Simulation summary

SevenNet-0 (machine-learned potential) predicts that Sc2GaAlO6 (space group R3) has a frequency of the lowest Γ-point optical mode (negative values denote imaginary frequencies) of 175.2 cm⁻¹. DFT (PBEsol) predicts that Ba₂LaAg₃O₇ (space group Pmmm) has a density ρ of 6.984 g/cm3, an average nearest-neighbor distance of 2.206 angstrom, a lattice parameter a of 4.005 angstrom, a unit cell dimension b of 4.163 angstrom, a c lattice constant of 12.11 angstrom and an average distance from the Ag site to its first coordination shell of 2.091 angstrom.